Computed values

r2SCAN predicts that Al2SnTe (I-42d) has a lattice constant a of 6.220 Å and a unit-cell edge length c of 12.53 Å.
EAM (force field) gives FePdPt3 (#8) an incompressibility of 276 GPa.
r2SCAN gives a Cd-for-Au substitution in AuCu (#166) (substitution level 1/16) a substitutional energy of -0.07 eV.
SCAN gives a Ru-for-Al substitution in rhombohedral LAO (doped with 25% ruthenium) a net magnetic moment of the simulation cell (spin only) of 1 Bohr magnetons and a largest on-site spin moment of 0.774 Bohr magnetons.